Simulation summary

r2SCAN run on cubic LaVO3 in Pm-3m (remark: doubtful) finished: magnetization M = 0.40 μB per atom
r2SCAN run on HgCo5O8 in F-43m finished: magnetization M = 0.21 μB per atom